| Compound | Symmetry | System | Method | Remark | Result | measured |
|---|---|---|---|---|---|---|
| ZnBeSe<sub>2</sub> | P-4m2 | - | PBEsol | - | largest normal-mode wavenumber at the simulation cell's Brillouin-zone center 518.9 cm⁻¹; ZnSe–BeSe mixing energy (F-43m endmembers as reference) 23.88 meV per atom | - |
| Ag2Bi2SeSF4 | Amm2 | - | HSE06 | - | largest normal-mode wavenumber at the simulation cell's Brillouin-zone center 393.7 cm⁻¹ | - |
| NbOI<sub>2</sub> | C2/m | - | rVV10 | - | largest normal-mode wavenumber at the simulation cell's Brillouin-zone center 286.2 cm⁻¹ | - |
| CdN<sub>6</sub> | C2 | - | HSE06 | - | largest normal-mode wavenumber at the simulation cell's Brillouin-zone center 2237 cm⁻¹ | - |
| ZrLiNO | Pmmn | - | r2SCAN | - | largest normal-mode wavenumber at the simulation cell's Brillouin-zone center 607.1 cm⁻¹ | - |
| ZnBeI<sub>3</sub>Br | P1 | - | r2SCAN+D3(BJ) | - | largest normal-mode wavenumber at the simulation cell's Brillouin-zone center 461.9 cm⁻¹; BeZnI<sub>4</sub>–BeZnBr<sub>4</sub> mixing energy (I222 endmembers as reference) 3.994 meV per atom | - |
| PbB2SO2F2 | Cm | - | BEEF-vdW | - | largest normal-mode wavenumber at the simulation cell's Brillouin-zone center 998.3 cm⁻¹ | - |
| Zn<sub>4</sub>Sr<sub>3</sub>BaO<sub>8</sub> | Pm | - | r2SCAN | - | largest normal-mode wavenumber at the simulation cell's Brillouin-zone center 666.2 cm⁻¹; SrZnO<sub>2</sub>–BaZnO<sub>2</sub> mixing energy (Pnma endmembers as reference) 9.304 meV per atom | - |
| Sb<sub>2</sub>Te<sub>3</sub> | Pnma | - | rVV10 | - | largest normal-mode wavenumber at the simulation cell's Brillouin-zone center 158.6 cm⁻¹; directionally averaged hole effective mass (harmonic mean) 1.047 m_e | Sb2Te3 (trigonal, R-3m): hole mass = 0.34 m_e (density-of-states) |
| VAgO<sub>3</sub> | R-3 | - | MACE-MPA-0 (machine-learned potential) | - | largest normal-mode wavenumber at the simulation cell's Brillouin-zone center 753.1 cm⁻¹ | - |
| SnClI | C2/m | - | LDA | - | largest normal-mode wavenumber at the simulation cell's Brillouin-zone center 202.9 cm⁻¹ | - |
| Ge<sub>2</sub>CSi<sub>5</sub> | I-4 | - | LDA | - | largest normal-mode wavenumber at the simulation cell's Brillouin-zone center 702.5 cm⁻¹; Ge<sub>3</sub>Si<sub>5</sub>–C<sub>3</sub>Si<sub>5</sub> mixing energy (I-42m endmembers as reference) 50.73 meV per atom | - |
| In2TeSe | P1 | - | rVV10 | - | largest normal-mode wavenumber at the simulation cell's Brillouin-zone center 187.2 cm⁻¹; InSe–InTe mixing energy (C2/m endmembers as reference) 11.31 meV per atom | - |
| CdCl<sub>2</sub> | R-3m | - | LDA | - | largest normal-mode wavenumber at the simulation cell's Brillouin-zone center 263.6 cm⁻¹ | - |
| Zn<sub>2</sub>HgCdTe<sub>2</sub>Se<sub>2</sub> | Cm | - | HSE06 | - | largest normal-mode wavenumber at the simulation cell's Brillouin-zone center 202.9 cm⁻¹; CdHgZn<sub>2</sub>Te<sub>4</sub>–CdHgZn<sub>2</sub>Se<sub>4</sub> mixing energy (Cm endmembers as reference) 13.96 meV per atom | - |
| zinc-blende CdO | - | - | PBEsol | - | largest normal-mode wavenumber at the simulation cell's Brillouin-zone center 456.5 cm⁻¹ | - |
| AuGeSb | P3m1 | - | PET-OMat-S (machine-learned potential) | doubtful: it relaxed to a cell whose proportions differ from the given one's by over 8% | largest normal-mode wavenumber at the simulation cell's Brillouin-zone center 133.9 cm⁻¹ | - |
| TaNaKRbSe<sub>4</sub> | I-4 | - | MACE-MPA-0 (machine-learned potential) | - | largest normal-mode wavenumber at the simulation cell's Brillouin-zone center 264.2 cm⁻¹ | - |
| Sn<sub>2</sub>ScLiO<sub>6</sub> | R3 | - | r2SCAN | - | largest normal-mode wavenumber at the simulation cell's Brillouin-zone center 702.1 cm⁻¹ | - |
| CaFeOS | P21 | -2.4% biaxial strain in the (100) plane | HSE06 | - | largest normal-mode wavenumber at the simulation cell's Brillouin-zone center 596.4 cm⁻¹; maximum local spin moment 3.299 μ_B; strain energy per atom 9.159 meV per atom; mean in-plane stress σ<sub>∥</sub> (positive = tensile) -3.438 GPa | - |
| RbCu2AgTeSe | Cm | - | HSE06 | - | largest normal-mode wavenumber at the simulation cell's Brillouin-zone center 297.4 cm⁻¹; RbCu<sub>3</sub>TeSe–RbAg<sub>3</sub>TeSe mixing energy (P3m1 endmembers as reference) -4.39 meV per atom | - |
| TaLaO<sub>4</sub> | I4<sub>1</sub>/amd | - | r2SCAN | - | largest normal-mode wavenumber at the simulation cell's Brillouin-zone center 900.9 cm⁻¹ | - |
| Li2MnSnSe4 | I-4, #82 | +3% equibiaxial strain in (001) | SevenNet-l3i5 (machine-learned potential) | - | largest normal-mode wavenumber at the simulation cell's Brillouin-zone center 302.5 cm⁻¹; strain energy per atom 4.325 meV per atom; mean in-plane stress σ<sub>∥</sub> (positive = tensile) 0.861 GPa | - |
| OsHBr<sub>6</sub> | C2/m | at p = 8 GPa | PET-OMat-S+D3(BJ) (machine-learned potential) | - | largest normal-mode wavenumber at the simulation cell's Brillouin-zone center 1153 cm⁻¹ | - |
| InHg<sub>2</sub>AgSeS<sub>3</sub> | Cm | - | r2SCAN | - | largest normal-mode wavenumber at the simulation cell's Brillouin-zone center 300.9 cm⁻¹; AgHg<sub>2</sub>InS<sub>4</sub>–AgHg<sub>2</sub>InSe<sub>4</sub> mixing energy (I-42m endmembers as reference) 1.834 meV per atom | - |
| InN | F-43m | - | PBEsol | - | largest normal-mode wavenumber at the simulation cell's Brillouin-zone center 560.6 cm⁻¹ | - |
| SnRh<sub>3</sub>CaGe | P-6m2 | - | r2SCAN | - | largest normal-mode wavenumber at the simulation cell's Brillouin-zone center 303.9 cm⁻¹ | - |
| HfBr<sub>4</sub> | P2/c | - | MACE-MPA-0+D3(BJ) (machine-learned potential) | - | largest normal-mode wavenumber at the simulation cell's Brillouin-zone center 252.4 cm⁻¹ | - |
| zinc-blende CdSe | F-43m | - | PBEsol | - | largest normal-mode wavenumber at the simulation cell's Brillouin-zone center 182.7 cm⁻¹; Poisson's ratio (Hill) 0.366; polycrystalline longitudinal sound velocity 3.598 km/s; transverse elastic wave velocity in the polycrystal 1.653 km/s; θ<sub>D</sub> from elastic constants 182.1 K | CdSe (P63mc): Poisson's ratio = 0.37, longitudinal speed of sound = 3.63 km/s, Debye temperature = 180 K; CdSe (hexagonal, class 6mm, P63mc): transverse speed of sound = 1540 m/s (piezoelectrically stiffened shear mode v4D) |
| In<sub>2</sub>AgCuSe<sub>4</sub> | I-4 | - | SevenNet-l3i5 (machine-learned potential) | - | largest normal-mode wavenumber at the simulation cell's Brillouin-zone center 200.5 cm⁻¹; CuInSe<sub>2</sub>–AgInSe<sub>2</sub> mixing energy (I-42d endmembers as reference) 5.688 meV per atom | - |
| Co<sub>3</sub>K<sub>2</sub>CsSe<sub>6</sub> | C2/m | - | r2SCAN | - | largest normal-mode wavenumber at the simulation cell's Brillouin-zone center 274.6 cm⁻¹; KCoSe<sub>2</sub>–CsCoSe<sub>2</sub> mixing energy (R-3m endmembers as reference) 11.87 meV per atom | - |
| Ag<sub>2</sub>Ir<sub>4</sub>Cd<sub>5</sub>Mg | I4/mmm | - | SevenNet-0 (machine-learned potential) | doubtful: it relaxed to a cell whose proportions differ from the given one's by over 8% | largest normal-mode wavenumber at the simulation cell's Brillouin-zone center 273.4 cm⁻¹; Mg<sub>3</sub>Ir<sub>2</sub>Ag–Cd<sub>3</sub>Ir<sub>2</sub>Ag mixing energy (P4/mmm endmembers as reference) -12.64 meV per atom | - |